Computed values

crystal & space group & system & method & remark & result \\
\hline
CaLiAs & Pnma & - & optB86b-vdW & - & magnetic moment 0.00 μ_B/atom \\
zinc-blende SiC & - & gap: G0W0, wavelength: 193, period: 100, width: 30, height: 150 & Meep, on r2SCAN with the gap of G0W0@r2SCAN & - & WGP extinction ratio at λ = 193 nm 3.5 dB; transmittance of the wire-grid polarizer at 193 nm 3 % \\
RhLiS$_{2}$ & P-3m1 & - & r2SCANh & - & formation enthalpy -1.04 eV/atom \\
FePd7 & I4/mmm & - & r2SCAN+rVV10 & - & formation enthalpy -0.10 eV/atom \\
ZnMgTe$_{2}$ & P-4m2 & (112) surface plane & DFT-r2SCAN & - & IP 5.75 eV \\
Y2ZnS & Cmcm & - & DFT-r2SCAN & - & computed energy gap 0.00 eV \\
ZrGd$_{2}$O$_{5}$ & Cmcm & - & DFT-HSE06 & without scattering by spins & κ$_{lat}$ (a axis, 300 K, HSE06 BTE) 9.99 W/m-K; phononic thermal conductivity κ$_{ph}$ parallel to the crystallographic b axis at 300 K from the BTE at the HSE06 level 7.04 W/m-K; lattice thermal conductivity along the c axis at 300 K (BTE, HSE06) 11.35 W/m-K; HSE06-BTE average κ$_{lat}$ at 300 K with no isotope scattering 9.52 W/m-K; lattice thermal conductivity along the most conductive direction at 300 K from the Boltzmann transport equation with HSE06 11.35 W/m-K \\
AlAg$_{2}$BS$_{4}$ & I-4 & - & Boltzmann equation in the hybrid HSE06 & - & coherence fraction κ$_{C}$/κ$_{L}$ at 300 K (HSE06, BTE) 12.57 %; maximum-to-minimum directional phonon thermal conductivity ratio at 300 K from HSE06 1.1; smallest principal value of the lattice thermal conductivity tensor at 300 K (HSE06) 1.34 W/m-K; mean phonon Γ/ω (HSE06, 300 K) 3.7 %; mean phonon thermal conductivity at 300 K from Boltzmann transport with the HSE06 hybrid functional 1.43 W/m-K \\
Al$_{6}$Sr$_{5}$ & C2/m & (60-1) surface plane & DFT-r2SCAN & - & surface energy per unit area 0.51 J/m2 \\
MgAgIn2 & P4/mmm & spin-orbit: if heavy & r2SCAN with the coupling to phonons & - & Sommerfeld constant from r2SCAN with any spin-orbit coupling correction included 4.79 mJ/(mol K²) \\
SnGa$_{4}$Sb$_{2}$Te & I-42m & - & G0W0@r2SCAN (with r2SCAN's spin-orbit coupling added) & - & computed G0W0+SOC direct band gap 0.42 eV; computed E$_{g}$,dir − E$_{g}$ (G0W0+SOC) 0.00 eV \\
Er2GaSe & Cmcm & - & r2SCAN+rVV10 & - & average volume per atom 22.6 Å3/atom \\